r2SCAN+rVV10 gives a neutral tin antisite on the silicon site (site 4 of 5) in SnSi₄ (Cm) (30-atom cell, Sn-rich) an energy of formation of 0.47 eV.
r2SCAN+rVV10 gives a two-dimensional crystal of TiMoSeTe₃ (C2/m) (1 layer) an average nearest-neighbor distance of 2.628 Å, a thickness between the outermost atoms of 3.708 Å, a cell length a of 3.502 Å and a b lattice parameter of 6.232 Å.
r2SCAN+SOC gives chlorine replacing sulfur (3-fold site) in V₃Ag₂SbS₆ (P31m) (1 in 18) a density of states within about 0.4 eV of the Fermi energy of 0.515 states/eV per atom.
HSE06 gives a (100) film of HfAu4Ga (about 7 Å thick ({110} on the underlying tetragonal axes), with Pd for the outermost Au) a density of states within about 0.2 eV of the Fermi energy of 0.380 states/eV per atom.
PBEsol predicts that a neutral Sr vacancy in SrIn2N2 (P63/mmc) (40-atom cell, from the pure elements) (remark: doubtful) has an energy of formation of 4.84 eV.
DD-RSH-CAM gives calcium replacing niobium in rhombohedral perovskite potassium niobate (1 in 7) (remark: doubtful) a theoretical largest energy gap near the Fermi level of 3.406 eV.
r2SCAN0 predicts that a neutral arsenic vacancy (site 1 of 2) in Ga₂Al₂PAs₃ (Amm2) (32-atom cell) has a theoretical E_gap (HOMO-LUMO) of 0.000 eV.
PBEsol predicts that a neutral Ti vacancy (site 1 of 5) in Ti5Pt4NiGe5 (Cm) (45-atom cell) (remark: doubtful) has a theoretical largest energy gap near the Fermi level of 0.457 eV.
LDA+U gives a two-dimensional crystal of neodymium tritelluride (Cmcm) (1 layer) (remark: doubtful) a density of states within about 0.2 eV of the Fermi energy of 0.276 states/eV per atom.
optB88-vdW predicts that neutral carbon in an interstitial position in rhombohedral polonium (32-atom cell, from the pure elements) (remark: doubtful: it includes the strain energy of another functional's geometry) has an energy of formation of 5.16 eV.
mBEEF predicts that Ca3PBr2Cl (P4/mmm) has an average volume per atom of 28.8 Å^3/atom.
HISS gives neutral interstitial sulfur in Zn₆S₅Se (Pm) (24-atom cell) a theoretical largest energy gap near the Fermi level of 2.963 eV and a theoretical E_gap (HOMO-LUMO) of 2.963 eV.
r2SCAN predicts that a neutral iridium vacancy in TaIrCoAl (R3m) (32-atom cell, from the pure elements) (remark: doubtful: it includes the strain energy of another functional's geometry) has an energy of formation of 3.80 eV.
r2SCAN gives V₁₅W (Cmmm) a cell length a of 5.979 Å, a b lattice parameter of 8.494 Å and a unit-cell parameter c of 8.458 Å.
r2SCAN gives the (010) surface plane of BaZn₂Sb₂ (Pnma) (6.7 Å film) a surface energy γ of 0.53 J m⁻².
r2SCAN predicts that Ba₂Pt₃PdGa₄ (C222) has a cell length a of 6.345 Å, a b lattice parameter of 6.365 Å and a unit-cell parameter c of 10.41 Å.
PBEsol predicts that the (010) surface plane of BaCuBiSe₃ (P2₁/m) (10.4 Å film) has a theoretical VBM–CBM gap of 0.82 eV.
HSE06 gives zirconium replacing calcium in CaYSe₂ (P4/mmm) (1 in 8) a density of states within about 0.4 eV of the Fermi energy of 0.280 states/eV per atom.
HSE06 predicts that YAlGeO₅ (Pbam) has a formation energy from the elements of -2.88 eV per atom.
HSE06+D3 gives H₃SeBr (R3m) a cell length a of 5.635 Å, a unit-cell parameter c of 9.285 Å, a density of 3.159 g/cc, an average nearest-neighbor distance of 1.659 Å and an average distance d_avg from Se to the 3 nearest atoms of 1.513 Å.
HSE06 gives the (001) surface plane of W₄Mo₃ (C2/m) (5.2 Å film) a theoretical VBM–CBM gap of 0.00 eV.
HSE06 gives the (110) surface plane of Ti₄RuAg (P4/mmm) (6.4 Å film) a work function φ of 4.13 eV.
PBEsol gives the (010) surface plane of KTlCu₂Cl₄ (I222) (11.0 Å film) an electron affinity of 3.03 eV.
LDA gives the (0001) surface of Ta2Co3Au2 (R-3m) (6.6 Å film) a net spin moment of 0.14 Bohr magnetons per atom.
HSE06+D3 gives La₃ScH₄I₈ (Imm2) an energy relative to the composition-weighted average of LaHI₂ and ScHI₂ in their P63/mmc forms of 24.58 meV atom⁻¹.
r2SCAN predicts that the (001) surface plane of VAl₁₂ (Im-3) (7.5 Å film) has a work function φ of 4.19 eV.
r2SCAN+D3(BJ)-ATM gives silicon replacing phosphorus in CaSnP₂O₈ (C2/m) (1 in 6) a net magnetic moment of the simulation cell (spin only) of 1 μ_B and a maximum local spin moment of 0.632 μ_B.
HSEsol predicts that Ti6TaMoCu4 (I4/mmm) (remark: doubtful: the cell and its end members may not have kept one structure) has an energy relative to the composition-weighted average of Ti₃MoCu₂ and Ti₃TaCu₂ in their P4/mmm forms of 47.63 meV atom⁻¹.
r2SCAN gives the (110) surface plane of Y₂NiZn (P4/mmm) (12.1 Å film) a surface energy γ of 1.17 J m⁻².
r2SCAN+D3(BJ)-ATM gives germanium replacing phosphorus in SrTiP₂O₈ (C2/c) (1 in 8) (remark: doubtful: it includes the strain energy of another functional's geometry) a substitution energy E_sub of 5.38 eV.
r2SCAN predicts that zinc replacing aluminum in Ga₄AlAs₄Sb (R3m) (1 in 4) has a cell length a of 4.063 Å, a unit-cell parameter c of 50.11 Å, an average distance from the dopant site to its 4 nearest neighbors of 2.452 Å and a change in cell volume per atom of -0.349 %.
r2SCAN+rVV10+SOC gives phosphorus replacing sulfur (5-fold site) in SrYCuS₃ (Cmcm) (1 in 18) (remark: doubtful: it includes the strain energy of another functional's geometry) a substitution energy E_sub of 3.02 eV.